DFT results

monoclinic-phase (001) HfO2 on top of a-SiO2, Hf atom (bonded to 5 O at 1.94 to 2.21 Å; 2.7 Å from the defect's centre; 1.3 Å into the monoclinic HfO2 from the interface) at interstitial H (charge +1; 0.5 Å into the amorphous SiO2 from the interface) in a stack
functional: PBEsol ΔSCF on HSE06 geometries
remark: atoms' shifts narrowly missed their lab check; one small model of the interface; the frozen core made Hf's shifts 21% too large in test molecules
Hf 4f core-level shift relative to the mean binding energy inside the defect-free monoclinic HfO2: 0.96 eV
initial-state term of ΔEB(Hf 4f) relative to the mean EB inside defect-free monoclinic HfO2: 0.76 eV
final-state relaxation contribution to the Hf 4f BE shift relative to the average for atoms inside pristine monoclinic HfO2: 0.20 eV

orthorhombic Hf0.5Zr0.5O2(100)/amorphous SiO2 stack, Hf atom (bonded to 1 H at 2.02 Å and 7 O at 2.07 to 2.29 Å; bonded to the added H; 3.7 Å into the orthorhombic Hf0.5Zr0.5O2 from the interface) at interstitial H (charge -1; 4.2 Å into the orthorhombic Hf0.5Zr0.5O2 from the interface) in a stack
functional: r2SCAN ΔSCF on HSE06 geometries
remark: atoms' shifts narrowly missed their lab check; one small model of the interface; the alloy is an ordered stand-in; the frozen core made Hf's shifts 21% too large in test molecules
Hf 4f core-level shift from the average line within undefected orthorhombic-phase Hf0.5Zr0.5O2: -0.30 eV